Calculated properties

Crystal, Symmetry, Method, Remark, Relative energy vs. the wurtzite polymorph [meV per atom]
hexagonal GaN, P63/mmc, DFT-LDA, doubtful: it includes the strain energy of another functional's geometry, 596.4
zinc-blende CdS, -, AM05, -, 1.41